First-principles data

Task: estimate the r2SCAN+SOC result for a neutral N interstitial (N_i) in rhombohedral PdTa2C (#166) (cell size N_atoms = 28).
Answer: density of states N(E) averaged over approximately E_F ± 0.4 eV 0.477 states/eV per atom